[PBEsol] TiNbN2 (space group I41/amd), (001)-oriented surface, film 8.6 angstroms in thickness: ⟨d_NN⟩ = 2.107 Å, slab thickness d between the centres of the outermost atoms = 6.778 Å, minimum interatomic distance = 2.030 Å
[PBE] HfNi2Sb (space group P63/mmc), (10-10) surface, 3.7 Å film: ⟨d_NN⟩ = 2.458 Å, slab thickness d between the centres of the outermost atoms = 2.745 Å, minimum interatomic distance = 2.398 Å